NiAuSn [I4/mmm] | HSE06 | theoretical band-gap energy: 0.00 eV
Ba₂Ag₅BiSe₅S [No. 8] | r2SCAN | V/N: 25.9 Å³/atom
W3Ge [P4/mmm], on the lattice of V3Ge | r2SCAN | DOS near EF (about ±0.2 eV): 0.585 states/eV per atom | average Fermi velocity: 5.941 10⁵ m/s | direction-averaged ωp: 7.225 eV | ħω_p,ab: 7.332 eV | Drude plasma energy ħω_p along the c axis: 7.008 eV | orientation-averaged ρλ product: 6.689 10⁻¹⁶ Ω m²
RbKAu2SeS [Amm2], +0.5% biaxial strain in the (001) plane | r2SCAN | static relative permittivity: 8.7
RuCuZnSn [No. 216] | OFR2 | DOS near EF (about ±0.2 eV): 0.515 states/eV per atom | average Fermi velocity: 5.937 10⁵ m/s
V4Se3S5 [Cm] | r²SCAN+D3(BJ) | theoretical band-gap energy: 0.00 eV
LiCdCl₃ [No. 221] | LDA | lowest optical phonon frequency at Γ (imaginary shown as negative): -190.7 1/cm
MgTiF6 [Fm-3m], on the lattice of MgZrF6 | DD-RSH-CAM | theoretical band-gap energy: 11.37 eV